HSE06 + spin-orbit coupling predicts that Hg₀.₀₆₂₅Mg₀.₉₃₇₅Se/Zn₀.₆₂₅Mg₀.₃₇₅S₀.₂₅Te₀.₇₅ grown on ZnTe(001) has a conduction band offset (Zn₀.₆₂₅Mg₀.₃₇₅S₀.₂₅Te₀.₇₅ relative to Hg₀.₀₆₂₅Mg₀.₉₃₇₅Se) of 0.332 eV, a valence band offset (Hg₀.₀₆₂₅Mg₀.₉₃₇₅Se relative to Zn₀.₆₂₅Mg₀.₃₇₅S₀.₂₅Te₀.₇₅) of -1.122 eV, a theoretical band gap of Hg₀.₀₆₂₅Mg₀.₉₃₇₅Se of 2.847 eV and a theoretical band gap of Zn₀.₆₂₅Mg₀.₃₇₅S₀.₂₅Te₀.₇₅ of 2.057 eV.
HSE06 + spin-orbit coupling predicts that AlSb/Al₀.₆₈₇₅Ga₀.₃₁₂₅Sb grown on Al₀.₅₆₂₅Ga₀.₄₃₇₅Sb(001) has a conduction band offset (Al₀.₆₈₇₅Ga₀.₃₁₂₅Sb relative to AlSb) of 0.004 eV, a valence band offset (AlSb relative to Al₀.₆₈₇₅Ga₀.₃₁₂₅Sb) of -0.142 eV, a theoretical band gap of AlSb of 1.505 eV and a theoretical band gap of Al₀.₆₈₇₅Ga₀.₃₁₂₅Sb of 1.366 eV.
HSE06 + spin-orbit coupling predicts that Al₀.₈₁₂₅Ga₀.₁₈₇₅As₀.₉₃₇₅Sb₀.₀₆₂₅/GaAs grown on GaAs(001) has a conduction band offset (GaAs relative to Al₀.₈₁₂₅Ga₀.₁₈₇₅As₀.₉₃₇₅Sb₀.₀₆₂₅) of -0.158 eV, a valence band offset (Al₀.₈₁₂₅Ga₀.₁₈₇₅As₀.₉₃₇₅Sb₀.₀₆₂₅ relative to GaAs) of -0.315 eV, a theoretical band gap of Al₀.₈₁₂₅Ga₀.₁₈₇₅As₀.₉₃₇₅Sb₀.₀₆₂₅ of 1.777 eV and a theoretical band gap of GaAs of 1.304 eV.
a dielectric-dependent hybrid + spin-orbit coupling predicts that β-Al₁.₂₅Ga₀.₇₅O₃/β-Al₀.₅Ga₁.₅O₃ grown on β-Ga₂O₃(010) has a conduction band offset (β-Al₀.₅Ga₁.₅O₃ relative to β-Al₁.₂₅Ga₀.₇₅O₃) of -0.795 eV, a theoretical band gap of β-Al₁.₂₅Ga₀.₇₅O₃ of 6.367 eV and a theoretical band gap of β-Al₀.₅Ga₁.₅O₃ of 5.440 eV.
a dielectric-dependent hybrid + spin-orbit coupling predicts that β-AlIn₀.₂₅Ga₀.₇₅O₃/β-AlGaO₃ grown on β-AlGaO₃(001) has a conduction band offset (β-AlGaO₃ relative to β-AlIn₀.₂₅Ga₀.₇₅O₃) of 0.490 eV, a theoretical band gap of β-AlIn₀.₂₅Ga₀.₇₅O₃ of 5.842 eV and a theoretical band gap of β-AlGaO₃ of 6.349 eV.
HSE06 + spin-orbit coupling gives Al₀.₂₅Ga₀.₇₅As₀.₂₅P₀.₇₅/GaAs₀.₂₅P₀.₇₅ grown on GaAs(110) a conduction band offset (GaAs₀.₂₅P₀.₇₅ relative to Al₀.₂₅Ga₀.₇₅As₀.₂₅P₀.₇₅) of -0.076 eV, a valence band offset (Al₀.₂₅Ga₀.₇₅As₀.₂₅P₀.₇₅ relative to GaAs₀.₂₅P₀.₇₅) of -0.139 eV, a theoretical band gap of Al₀.₂₅Ga₀.₇₅As₀.₂₅P₀.₇₅ of 1.919 eV and a theoretical band gap of GaAs₀.₂₅P₀.₇₅ of 1.704 eV.
HSE06 + spin-orbit coupling gives Al0.4375Ga0.5625Sb/AlSb on GaSb(001) a conduction band offset (AlSb relative to Al₀.₄₃₇₅Ga₀.₅₆₂₅Sb) of 0.081 eV, a valence band offset (Al₀.₄₃₇₅Ga₀.₅₆₂₅Sb relative to AlSb) of 0.255 eV, a theoretical band gap of Al₀.₄₃₇₅Ga₀.₅₆₂₅Sb of 1.120 eV and a theoretical band gap of AlSb of 1.456 eV.
HSE06 + spin-orbit coupling predicts that Al₀.₀₆₂₅Ga₀.₉₃₇₅Sb/In₀.₂₅Al₀.₇₅As₀.₃₁₂₅Sb₀.₆₈₇₅ grown on GaSb(001) has a conduction band offset (In₀.₂₅Al₀.₇₅As₀.₃₁₂₅Sb₀.₆₈₇₅ relative to Al₀.₀₆₂₅Ga₀.₉₃₇₅Sb) of 0.344 eV, a valence band offset (Al₀.₀₆₂₅Ga₀.₉₃₇₅Sb relative to In₀.₂₅Al₀.₇₅As₀.₃₁₂₅Sb₀.₆₈₇₅) of 0.434 eV, a theoretical band gap of Al₀.₀₆₂₅Ga₀.₉₃₇₅Sb of 0.640 eV and a theoretical band gap of In₀.₂₅Al₀.₇₅As₀.₃₁₂₅Sb₀.₆₈₇₅ of 1.419 eV.
HSE06 + spin-orbit coupling predicts that InP/In₀.₇₅Ga₀.₂₅As grown on In₀.₆₂₅Al₀.₃₇₅As(110) has a conduction band offset (In₀.₇₅Ga₀.₂₅As relative to InP) of -0.363 eV, a valence band offset (InP relative to In₀.₇₅Ga₀.₂₅As) of -0.472 eV, a theoretical band gap of InP of 1.286 eV and a theoretical band gap of In₀.₇₅Ga₀.₂₅As of 0.451 eV.
a dielectric-dependent hybrid + spin-orbit coupling predicts that LaScO3/Ba0.5Pb0.5TiO3 on LaScO3(001) (remark: this method failed a lab check: barrier for electrons) has a conduction band offset (Ba₀.₅Pb₀.₅TiO₃ relative to LaScO₃) of -2.785 eV.
a dielectric-dependent hybrid + spin-orbit coupling predicts that Ba₀.₅Pb₀.₅Hf₀.₇₅Sn₀.₂₅O₃/SrHfO₃ grown on BaSnO₃(001) (remark: this method failed a lab check: barrier for electrons) has a conduction band offset (SrHfO₃ relative to Ba₀.₅Pb₀.₅Hf₀.₇₅Sn₀.₂₅O₃) of 1.300 eV.
HSE06 + spin-orbit coupling gives GaAs/Al₀.₈₁₂₅Ga₀.₁₈₇₅As grown on In₀.₅Ga₀.₅P(001) a conduction band offset (Al₀.₈₁₂₅Ga₀.₁₈₇₅As relative to GaAs) of 0.213 eV, a valence band offset (GaAs relative to Al₀.₈₁₂₅Ga₀.₁₈₇₅As) of 0.485 eV, a theoretical band gap of GaAs of 1.283 eV and a theoretical band gap of Al₀.₈₁₂₅Ga₀.₁₈₇₅As of 1.981 eV.
HSE06 + spin-orbit coupling predicts that Ge/Zn₀.₆₈₇₅Cd₀.₃₁₂₅S₀.₈₁₂₅Se₀.₁₈₇₅ grown on Ge(110) (remark: this method failed a lab check: barrier for electrons) has a conduction band offset (Zn₀.₆₈₇₅Cd₀.₃₁₂₅S₀.₈₁₂₅Se₀.₁₈₇₅ relative to Ge) of -0.146 eV.
HSE06 + spin-orbit coupling gives In₀.₈₁₂₅Al₀.₁₈₇₅P/In₀.₇₅Ga₀.₂₅P grown on GaAs₀.₈₁₂₅Sb₀.₁₈₇₅(001) a conduction band offset (In₀.₇₅Ga₀.₂₅P relative to In₀.₈₁₂₅Al₀.₁₈₇₅P) of -0.191 eV, a valence band offset (In₀.₈₁₂₅Al₀.₁₈₇₅P relative to In₀.₇₅Ga₀.₂₅P) of -0.077 eV, a theoretical band gap of In₀.₈₁₂₅Al₀.₁₈₇₅P of 1.849 eV and a theoretical band gap of In₀.₇₅Ga₀.₂₅P of 1.582 eV.
HSE06 + spin-orbit coupling predicts that In₀.₅Ga₀.₅As/In₀.₈₁₂₅Ga₀.₁₈₇₅P grown on InP(001) has a conduction band offset (In₀.₈₁₂₅Ga₀.₁₈₇₅P relative to In₀.₅Ga₀.₅As) of 0.348 eV, a valence band offset (In₀.₅Ga₀.₅As relative to In₀.₈₁₂₅Ga₀.₁₈₇₅P) of 0.368 eV, a theoretical band gap of In₀.₅Ga₀.₅As of 0.652 eV and a theoretical band gap of In₀.₈₁₂₅Ga₀.₁₈₇₅P of 1.368 eV.
HSE06 + spin-orbit coupling predicts that Hg₀.₆₂₅Mg₀.₃₇₅Se/Hg₀.₁₈₇₅Mg₀.₈₁₂₅S₀.₀₆₂₅Se₀.₉₃₇₅ grown on InP(001) has a conduction band offset (Hg₀.₁₈₇₅Mg₀.₈₁₂₅S₀.₀₆₂₅Se₀.₉₃₇₅ relative to Hg₀.₆₂₅Mg₀.₃₇₅Se) of 0.908 eV, a valence band offset (Hg₀.₆₂₅Mg₀.₃₇₅Se relative to Hg₀.₁₈₇₅Mg₀.₈₁₂₅S₀.₀₆₂₅Se₀.₉₃₇₅) of 0.652 eV, a theoretical band gap of Hg₀.₆₂₅Mg₀.₃₇₅Se of 0.893 eV and a theoretical band gap of Hg₀.₁₈₇₅Mg₀.₈₁₂₅S₀.₀₆₂₅Se₀.₉₃₇₅ of 2.453 eV.
HSE06 + spin-orbit coupling predicts that GaAs0.875P0.125/AlP0.75Sb0.25 on GaAs(001) has a conduction band offset (AlP₀.₇₅Sb₀.₂₅ relative to GaAs₀.₈₇₅P₀.₁₂₅) of -0.224 eV, a valence band offset (GaAs₀.₈₇₅P₀.₁₂₅ relative to AlP₀.₇₅Sb₀.₂₅) of 0.328 eV, a theoretical band gap of GaAs₀.₈₇₅P₀.₁₂₅ of 1.401 eV and a theoretical band gap of AlP₀.₇₅Sb₀.₂₅ of 1.504 eV.
a dielectric-dependent hybrid + spin-orbit coupling predicts that YInO₃/PbTiO₃ grown on PbTiO₃(001) (remark: this method failed a lab check: barrier for electrons) has a conduction band offset (PbTiO₃ relative to YInO₃) of -1.491 eV.
HSE06 + spin-orbit coupling gives AlSb/Al₀.₄₃₇₅Ga₀.₅₆₂₅As₀.₀₆₂₅Sb₀.₉₃₇₅ grown on GaSb(001) a conduction band offset (Al₀.₄₃₇₅Ga₀.₅₆₂₅As₀.₀₆₂₅Sb₀.₉₃₇₅ relative to AlSb) of -0.133 eV, a valence band offset (AlSb relative to Al₀.₄₃₇₅Ga₀.₅₆₂₅As₀.₀₆₂₅Sb₀.₉₃₇₅) of -0.214 eV, a theoretical band gap of AlSb of 1.456 eV and a theoretical band gap of Al₀.₄₃₇₅Ga₀.₅₆₂₅As₀.₀₆₂₅Sb₀.₉₃₇₅ of 1.109 eV.
HSE06 + spin-orbit coupling gives ZnS0.5625Te0.4375/Zn0.875Cd0.125S0.625Te0.375 on GaAs(001) a conduction band offset (Zn₀.₈₇₅Cd₀.₁₂₅S₀.₆₂₅Te₀.₃₇₅ relative to ZnS₀.₅₆₂₅Te₀.₄₃₇₅) of -0.337 eV, a valence band offset (ZnS₀.₅₆₂₅Te₀.₄₃₇₅ relative to Zn₀.₈₇₅Cd₀.₁₂₅S₀.₆₂₅Te₀.₃₇₅) of 0.007 eV, a theoretical band gap of ZnS₀.₅₆₂₅Te₀.₄₃₇₅ of 2.200 eV and a theoretical band gap of Zn₀.₈₇₅Cd₀.₁₂₅S₀.₆₂₅Te₀.₃₇₅ of 1.869 eV.
HSE06 + spin-orbit coupling predicts that Al₀.₈₇₅Ga₀.₁₂₅P₀.₁₈₇₅Sb₀.₈₁₂₅/In₀.₁₈₇₅Al₀.₄₃₇₅Ga₀.₃₇₅Sb grown on AlSb(001) has a conduction band offset (In₀.₁₈₇₅Al₀.₄₃₇₅Ga₀.₃₇₅Sb relative to Al₀.₈₇₅Ga₀.₁₂₅P₀.₁₈₇₅Sb₀.₈₁₂₅) of 0.120 eV, a valence band offset (Al₀.₈₇₅Ga₀.₁₂₅P₀.₁₈₇₅Sb₀.₈₁₂₅ relative to In₀.₁₈₇₅Al₀.₄₃₇₅Ga₀.₃₇₅Sb) of -0.260 eV, a theoretical band gap of Al₀.₈₇₅Ga₀.₁₂₅P₀.₁₈₇₅Sb₀.₈₁₂₅ of 1.166 eV and a theoretical band gap of In₀.₁₈₇₅Al₀.₄₃₇₅Ga₀.₃₇₅Sb of 1.026 eV.
a dielectric-dependent hybrid + spin-orbit coupling gives PbTiO₃/NaTa₀.₇₅Nb₀.₂₅O₃ grown on PbTiO₃(001) (remark: this method failed a lab check: barrier for electrons) a conduction band offset (NaTa₀.₇₅Nb₀.₂₅O₃ relative to PbTiO₃) of 0.178 eV.
HSE06 + spin-orbit coupling predicts that GaAs/GaAs0.3125P0.6875 on AlAs0.1875P0.8125(110) has a conduction band offset (GaAs₀.₃₁₂₅P₀.₆₈₇₅ relative to GaAs) of 0.161 eV, a valence band offset (GaAs relative to GaAs₀.₃₁₂₅P₀.₆₈₇₅) of 0.495 eV, a theoretical band gap of GaAs of 1.402 eV and a theoretical band gap of GaAs₀.₃₁₂₅P₀.₆₈₇₅ of 2.059 eV.
HSE06 + spin-orbit coupling predicts that MgS/Cd₀.₆₂₅Mg₀.₃₇₅S grown on GaAs(110) has a conduction band offset (Cd₀.₆₂₅Mg₀.₃₇₅S relative to MgS) of -0.956 eV, a valence band offset (MgS relative to Cd₀.₆₂₅Mg₀.₃₇₅S) of -0.763 eV, a theoretical band gap of MgS of 4.532 eV and a theoretical band gap of Cd₀.₆₂₅Mg₀.₃₇₅S of 2.813 eV.
HSE06 + spin-orbit coupling predicts that In₀.₆₂₅Al₀.₃₇₅As/Al₀.₃₁₂₅Ga₀.₆₈₇₅As₀.₅Sb₀.₅ grown on InP(001) has a conduction band offset (Al₀.₃₁₂₅Ga₀.₆₈₇₅As₀.₅Sb₀.₅ relative to In₀.₆₂₅Al₀.₃₇₅As) of 0.412 eV, a valence band offset (In₀.₆₂₅Al₀.₃₇₅As relative to Al₀.₃₁₂₅Ga₀.₆₈₇₅As₀.₅Sb₀.₅) of -0.410 eV, a theoretical band gap of In₀.₆₂₅Al₀.₃₇₅As of 1.149 eV and a theoretical band gap of Al₀.₃₁₂₅Ga₀.₆₈₇₅As₀.₅Sb₀.₅ of 1.151 eV.
HSE06 + spin-orbit coupling gives Cd₀.₇₅Mg₀.₂₅S/Zn₀.₃₁₂₅Cd₀.₆₈₇₅Se₀.₈₇₅Te₀.₁₂₅ grown on InP(110) a conduction band offset (Zn₀.₃₁₂₅Cd₀.₆₈₇₅Se₀.₈₇₅Te₀.₁₂₅ relative to Cd₀.₇₅Mg₀.₂₅S) of -0.101 eV, a valence band offset (Cd₀.₇₅Mg₀.₂₅S relative to Zn₀.₃₁₂₅Cd₀.₆₈₇₅Se₀.₈₇₅Te₀.₁₂₅) of -1.016 eV, a theoretical band gap of Cd₀.₇₅Mg₀.₂₅S of 2.492 eV and a theoretical band gap of Zn₀.₃₁₂₅Cd₀.₆₈₇₅Se₀.₈₇₅Te₀.₁₂₅ of 1.375 eV.
HSE06 + spin-orbit coupling predicts that In0.875Ga0.125P/In0.125Al0.875As on In0.6875Al0.3125P(001) has a conduction band offset (In₀.₁₂₅Al₀.₈₇₅As relative to In₀.₈₇₅Ga₀.₁₂₅P) of 0.396 eV, a valence band offset (In₀.₈₇₅Ga₀.₁₂₅P relative to In₀.₁₂₅Al₀.₈₇₅As) of 0.035 eV, a theoretical band gap of In₀.₈₇₅Ga₀.₁₂₅P of 1.464 eV and a theoretical band gap of In₀.₁₂₅Al₀.₈₇₅As of 1.895 eV.
HSE06 + spin-orbit coupling gives InAs₀.₂₅P₀.₇₅/In₀.₄₃₇₅Ga₀.₅₆₂₅As grown on InP(001) a conduction band offset (In₀.₄₃₇₅Ga₀.₅₆₂₅As relative to InAs₀.₂₅P₀.₇₅) of -0.186 eV, a valence band offset (InAs₀.₂₅P₀.₇₅ relative to In₀.₄₃₇₅Ga₀.₅₆₂₅As) of -0.281 eV, a theoretical band gap of InAs₀.₂₅P₀.₇₅ of 1.094 eV and a theoretical band gap of In₀.₄₃₇₅Ga₀.₅₆₂₅As of 0.627 eV.
HSE06 + spin-orbit coupling gives In₀.₂₅Al₀.₁₈₇₅Ga₀.₅₆₂₅As₀.₁₈₇₅P₀.₈₁₂₅/Al₀.₁₂₅Ga₀.₈₇₅As₀.₅P₀.₅ grown on GaAs(110) a conduction band offset (Al₀.₁₂₅Ga₀.₈₇₅As₀.₅P₀.₅ relative to In₀.₂₅Al₀.₁₈₇₅Ga₀.₅₆₂₅As₀.₁₈₇₅P₀.₈₁₂₅) of -0.093 eV, a valence band offset (In₀.₂₅Al₀.₁₈₇₅Ga₀.₅₆₂₅As₀.₁₈₇₅P₀.₈₁₂₅ relative to Al₀.₁₂₅Ga₀.₈₇₅As₀.₅P₀.₅) of -0.203 eV, a theoretical band gap of In₀.₂₅Al₀.₁₈₇₅Ga₀.₅₆₂₅As₀.₁₈₇₅P₀.₈₁₂₅ of 2.060 eV and a theoretical band gap of Al₀.₁₂₅Ga₀.₈₇₅As₀.₅P₀.₅ of 1.763 eV.
HSE06 + spin-orbit coupling gives Al₀.₈₇₅Ga₀.₁₂₅As₀.₅₆₂₅P₀.₄₃₇₅/In₀.₆₂₅Al₀.₃₇₅P grown on GaAs(110) a conduction band offset (In₀.₆₂₅Al₀.₃₇₅P relative to Al₀.₈₇₅Ga₀.₁₂₅As₀.₅₆₂₅P₀.₄₃₇₅) of 0.117 eV, a valence band offset (Al₀.₈₇₅Ga₀.₁₂₅As₀.₅₆₂₅P₀.₄₃₇₅ relative to In₀.₆₂₅Al₀.₃₇₅P) of -0.021 eV, a theoretical band gap of Al₀.₈₇₅Ga₀.₁₂₅As₀.₅₆₂₅P₀.₄₃₇₅ of 1.983 eV and a theoretical band gap of In₀.₆₂₅Al₀.₃₇₅P of 2.078 eV.
HSE06 + spin-orbit coupling gives Al₀.₈₇₅Ga₀.₁₂₅As/In₀.₅Ga₀.₅P grown on AlAs(001) a conduction band offset (In₀.₅Ga₀.₅P relative to Al₀.₈₇₅Ga₀.₁₂₅As) of -0.036 eV, a valence band offset (Al₀.₈₇₅Ga₀.₁₂₅As relative to In₀.₅Ga₀.₅P) of -0.020 eV, a theoretical band gap of Al₀.₈₇₅Ga₀.₁₂₅As of 1.983 eV and a theoretical band gap of In₀.₅Ga₀.₅P of 1.926 eV.
a dielectric-dependent hybrid + spin-orbit coupling gives β-Al₀.₅Ga₁.₅O₃/β-AlIn₀.₂₅Ga₀.₇₅O₃ grown on β-Al₀.₅Ga₁.₅O₃(001) a conduction band offset (β-AlIn₀.₂₅Ga₀.₇₅O₃ relative to β-Al₀.₅Ga₁.₅O₃) of 0.109 eV, a theoretical band gap of β-Al₀.₅Ga₁.₅O₃ of 5.547 eV and a theoretical band gap of β-AlIn₀.₂₅Ga₀.₇₅O₃ of 5.789 eV.